Simulation summary

HSE06 with spin–orbit coupling predicts that holes in pyrochlore Bi2Ti2O7 has a thermopower at 900 K for a doping level of 1e+18 cm⁻³ of 873 μV/K, a thermopower at 900 K for a doping level of 1e+19 cm⁻³ of 675 μV/K, a thermopower at 900 K for a doping level of 1e+20 cm⁻³ of 476 μV/K and a thermopower at 900 K for a doping level of 1e+21 cm⁻³ of 276 μV/K.